Calculated properties

Crystal; Space group; System; Theory; Remark; Result
Si at the Σ27 (115)[1-10] symmetric tilt grain boundary in fcc Cu; -; one solute atom per 1.00 nm²; DFT-r2SCAN; only its sign was checked against measurements; "Rice-Wang change in work of separation per solute atom, solute left in its as-cleaved position (negative if embrittling) -0.11 eV; change in work of separation per area, solute retained at the site exposed by cleavage -0.02 J/m²"
α-aluminum(III) oxide; R-3c, no. 167; Na(Al), charge -1, spin 1/2, about C1 symmetry, nucleus: Al with 6 O at 1.84 to 2.01 Å, 1.87 Å from the atom with the most spin; DFT-HSE06; the isotropic part lacks core polarization; "²⁷Al principal hyperfine constant A_ii (smallest in magnitude) -14.7 MHz; ²⁷Al principal hyperfine constant A_ii (middle in magnitude) -17.7 MHz; largest-magnitude principal value of the ²⁷Al hyperfine tensor -18.0 MHz"
baddeleyite-type hafnium(IV) oxide; -; Mg(Hf)-Nb(Hf) associate, charge 0, spin 1/2, about C1 symmetry, nucleus: Hf with 7 O at 2.03 to 2.23 Å, 2.17 Å from the atom with the most spin; r²SCAN on HSE06 geometries; "this charge is never the stable one; the isotropic part lacks core polarization"; "¹⁷⁷Hf isotropic hyperfine parameter a_iso -19.0 MHz; dipolar ¹⁷⁷Hf hyperfine coupling constant T (A∥ = a_iso + 2T) -0.76 MHz"
amorphous Ga-Zn oxide (Ga:Zn = 5:1); -; "O atom (neighbours Ga at 1.87 Å (which has 4 O), Ga at 1.90 Å (5 O), Ga at 1.92 Å (4 O); 2.57 Å from the defect) at interstitial H (charge -1; as H on metal; nearest metals Ga at 1.7 Å, Zn at 1.7 Å, Ga at 3.0 Å, Ga at 3.1 Å and Ga at 3.2 Å)"; r²SCAN ΔSCF; "not checked against measurements; a learned potential made the glass; usually not the lowest form at this charge; includes a lasting rearrangement of the glass; without the cell's charged background, about 0.2 eV higher per unit of positive charge"; oxygen 1s core-level binding energy minus its mean value in the film without defects -0.07 eV
aluminium nitride; P6_3mc, no. 186; substitutional V on the Al site at a pure-screw threading dislocation (b = c), Burgers vector [0001], line along [0001], lowest core structure found, one defect per 10.0 Å of line; DFT-r2SCAN; -; "V nearest-neighbour distance at the dislocation core (q = 0) 1.96 Å; Löwdin Q(V), core site, charge state 0 1.32 e; Hirshfeld moment on the V atom at the dislocation core (q = 0) 1.85 Bohr magnetons; distance from the dislocation core center to the most stable site, q = 0 1.9 Å; percentage excess in Voronoi volume, in the pristine core, at its preferred site in charge state 0 18.8 %"
amorphous gallium zinc oxide with an atomic Ga:Zn ratio of 1:2; -; "O atom (bonded to 1 Ga and 3 Zn; 3.07 Å from the defect) at an O vacancy holding one H (charge -1; as H on metal; the missing O was bonded to 3 Ga; nearest metals Ga at 1.5 Å, Ga at 1.9 Å, Ga at 2.0 Å, Zn at 2.5 Å and Zn at 3.4 Å)"; HSE06 on r²SCAN geometries; "such values missed their lab check; a learned potential made the glass; it may ionize in a larger cell; metals trap two of the electrons, and in HSE06 such forms are almost never as stable as charge +1"; C_Q (e²qQ/h) of ¹⁷O -3.96 MHz
β-Si3N4(0001) with a mixed termination of 6.0 NH2 nm⁻² and 6.0 NH nm⁻²; -; "etch step (*N)2SnF2 + HF(g) + H2O(g) → (*N)SnF3···*NH + H2O(g) (HF adding across the Sn-N back bond, with H2O as the proton's relay; once the site has reacted with 1 HF; Sn in place of the reacting Si atom; the site also has a dative bond to *NH2), 1.50 nm² cell"; HSE06-D3(BJ)//r²SCAN+rVV10; "not checked against measurements; a proton is already shared or passed in the adsorbed state"; E_coads (both molecules before reaction, negative when bound) -1.34 eV
wurtzite-type GaN with calcium substituted on 8.33% and tin on 8.33% of the cation sites; -; stress-free, one quasi-random Ga40Ca4Sn4N48 cell, uniform polarization reversal through the layered hexagonal structure; r²SCAN+rVV10; -; "anion switching displacement relative to the cations (mean) 1.271 Å; path-averaged effective charge of an anion -2.99 e"
a-In–Ga–Zn–O with cation ratio In:Ga:Zn = 1:1:2; -; O atom (of those within 4 Å) whose 1s level changes most at an O vacancy (charge 0); r²SCAN with a full core hole; "such values missed their lab check; a learned potential made the glass; some sites may ionize in a larger cell; some sites aren't minima in HSE06; some sites include a lasting rearrangement of the glass"; "average defect-induced shift in the absorption onset of the O K edge, same atom with and without the defect, for the 3 absorbing sites bonded to 1 In, 1 Ga and 1 Zn 0.00 eV; average defect-induced shift in the absorption onset of the O K edge, same atom with and without the defect, for the 7 absorbing sites bonded to 1 In, 1 Ga and 2 Zn -0.11 eV; avg. O K-edge XAS ΔE_onset (3 sites bonded to 1 In + 3 Zn, ref. same atom without defect) -0.15 eV; O K-edge XAS center-of-mass shift vs. the same atom with no defect (avg. of 32 sites) 0.00 eV; minimum signed shift among 32 sites of the O K-edge NEXAFS centroid from that of the same atom in the defect-free cell -0.38 eV; defect-induced shift of the O K-edge XAS centroid for the same atom (highest of 32 sites) 0.67 eV"
amorphous indium gallium oxide with an atomic In:Ga ratio of 1:2; -; O atom (bonded to 3 In at 2.02 to 2.12 Å), defect-free, quenched sample 3; LAK on r²SCAN geometries; "such values missed their lab check; a learned potential made the glass"; C_Q (e²qQ/h) of ¹⁷O 5.33 MHz
amorphous gallium zinc oxide with an atomic Ga:Zn ratio of 1:1; -; "Zn atom (bonded to 4 O; 2.35 Å from the defect) at interstitial H (charge +1; as a hydroxyl; nearest metals Ga at 2.3 Å, Ga at 2.3 Å, Zn at 2.4 Å, Ga at 2.7 Å and Zn at 3.0 Å)"; HSE06 on r²SCAN geometries; "such values missed their lab check; a learned potential made the glass; includes a lasting rearrangement of the glass; the sign means little, as η is near 1"; zinc-67 quadrupolar coupling C_Q 14.3 MHz
surface-fluorinated monoclinic ZrO2(-111) (F coverage: 18.0 atoms/nm²); -; "reaction Zr* + 4 F* + 3 HCl(g) → Zr vacancy + ZrFCl3(g) + 3 HF(g) at a top Zr atom (originally bonded to 6 F; already out on the surface, 6.4 Å from its lattice site), in a rebuilt form of the surface, 1.33 nm² cell"; HSE06-D3(BJ)//r²SCAN+rVV10; "r2SCAN+rVV10 missed its lab check on which materials etch; the surface has many rebuilt forms, and lower ones may exist; the surface is metastable, as it has a lower form"; overall reaction energy per atom removed 2.89 eV
amorphous InGaZnO4 with 6.9 OH per nm²; -; "band of the W-O stretch of O bonded to Ga and W (mixed with the Ga-O stretch of O bonded to Ga and W; one mode per cell) at the reacting site after the step O-WF5* + H2O → O-WF4(OH)* + HF (earlier: WF6 binds at O-H and loses F as HF), 1.2 nm² cell"; rev-vdW-DF2; "not checked against measurements; one small patch, and a learned potential made the glass; the product may have lower forms"; IR band intensity per simulation cell (electric field along the surface normal) 30 km/mol
polar orthorhombic (Pca21) ZrO2 with Zn on 6.25% of the cation sites and W on 6.25% of the cation sites; -; stress-free, one quasi-random Zr28Zn2W2O64 cell, lowest unconstrained path found for polarization reversal in 32 formula units; HSE06 on r²SCAN+rVV10 geometries; -; calculated band gap (at the transition state) 4.21 eV
ordered Mg0.5Zn0.5Se; P-4m2, no. 115; Hf(Mg), an ordered alloy; G₀W₀@r²SCAN + r²SCAN+rVV10 relaxation energies; "spin-orbit coupling matters here, and is left out; less sure for a partly filled d or f shell; the host's gap may be too narrow; not converged with the cell's size; not checked against measurements"; "double donor level (+/2+) above E_v 2.37 eV; donor level (0/+) above E_v 3.00 eV"
Si2N2O; Cmc21; Co on Si's site, charge -1, spin 2, about C1 symmetry, nucleus: Si with 1 O at 1.63 Å and 3 N at 1.68 to 1.74 Å, 3.06 Å from the atom with the most spin; DD-PBE0 on HSE06 geometries; -; Voronoi spin population of the atom 0.012 electrons